Computed values

trigonal CsPbTlBr6 in P312, No. 149 | r2SCAN+rVV10 | mean electron mass 1.35 electron masses
hexagonal Na3Ba3AsSb2 in P-62m, No. 189 | BEEF-vdW | mean electron mass 0.19 electron masses
rhombohedral zinc telluride in R-3m, No. 166, ultrathin sheet, 1 layer thick | HSE06+D3 | mean electron mass 0.11 electron masses
monoclinic magnesium molybdate in C2/c, No. 15 | rVV10 | mean electron mass 2.46 electron masses
rhombohedral CdAt2 in R-3m, No. 166, ultrathin sheet, N = 4 layers | rVV10 | mean electron mass 0.12 electron masses
orthorhombic GaAl2PSb2 in Imm2, No. 44 | DFT (r2SCAN) | mean electron mass 0.20 electron masses
Cs2Rb2AgAu3S2Se2 in P1 | DFT (PBEsol) (remark: doubtful: it relaxed to a cell whose proportions differ from the given one's by over 8%) | mean electron mass 0.31 electron masses
rhombohedral MnC2O6 in R-3, No. 148, ultrathin sheet, N = 2 layers | rVV10 | mean electron mass 1.20 electron masses
Li3TaNb2Co3Al3 in Imm2 | WC (remark: doubtful) | mean electron mass 0.30 electron masses
tetragonal Na2GaBO4 in I-4, No. 82 | hybrid DFT (HSE06) | mean electron mass 0.44 electron masses
monoclinic MgZn3Si4N8 in C2, No. 5 | DFT (r2SCAN) | mean electron mass 0.38 electron masses
monoclinic Rb2TeO2F4 in C2/m, No. 12 | r2SCAN+D4 | mean electron mass 0.82 electron masses